Q: What does DFT (PBEsol) give for PdPt3Ni4Ge2Ti2 (I4mm) (remark: doubtful: the cell and its end members may not have kept one structure)?
A: The energy of mixing from Pd2Ni2GeTi and Pt2Ni2GeTi in the P4mm structure is -18.71 meV/atom.